DFT results

Al2ScLi (F-43m) was studied in r2SCAN+rVV10, where its magnetization M equals 0.0 μB/atom.
NiCs3O3 (P-1) (temperature: 300) was studied in r2SCAN+U, where its Γ_4ph/Γ_total of heat-carrying phonons at 300 K (r2SCAN+U, BTE) equals 22.1 % and its Λ_50 (r2SCAN+U phonon BTE, 300 K) equals 5.8 nm.